crystal; space group; system; functional; remark; result
tetragonal W4Cr5; I4/mmm; -; r²SCAN+rVV10; -; atomic volume 13.4 Å³ per atom
Y2GeCl2; P-3m1; sheet, 1 layer; r²SCAN+D3(BJ); -; electron affinity χ 4.05 eV
orthorhombic Pd2Se3 (0 1 0) surface; Pbcn; 6.5 Å film; HSEsol; doubtful: it includes the strain energy of another functional's geometry; surface energy γ 0.64 J m⁻²
tetragonal Ba2Au3Sn4Ge; P-4m2; neutral Sn vacancy (V_Sn) (site 1 of 3), 30-atom cell, from the pure elements; DFT-PBEsol; -; formation energy E_f 1.29 eV